First-principles data

(110)-oriented MnFe surface in #221, film thickness 5.9 Å; MACE-MPA-0 (machine-learned potential); specific surface energy 2.46 J m-2
(11-20)-oriented In2GaAlSb4 surface in #156, film thickness 11.2 Å; r2SCAN (remark: doubtful: it includes the strain energy of another functional's geometry); specific surface energy 0.41 J m-2
PtBi2 in I4/mmm, (100) surface, 8.5 Å film; MACE-MPA-0 (machine-learned potential); specific surface energy 0.47 J m-2
CsCdBr3 in P63/mmc, (10-10) surface, 13.7 Å film; PBE; specific surface energy 0.06 J m-2
(11-20)-oriented TaNb2P3 surface in #187, film thickness 6.7 Å; SevenNet-0 (machine-learned potential); specific surface energy 1.88 J m-2
(11-20)-oriented InGaAsSb surface in #160, film thickness 8.5 Å; r2SCAN; specific surface energy 0.37 J m-2
(001)-oriented bronze-phase titanium dioxide surface, film thickness 19.0 Å; MACE-MPA-0 (machine-learned potential); specific surface energy 0.35 J m-2 [experiment: TiO2 (rutile, P42/mnm): mean surface energy 2.2 J/m² (calorimetry)]
(110)-oriented RuNi surface in #123, film thickness 5.4 Å; PBEsol; specific surface energy 2.93 J m-2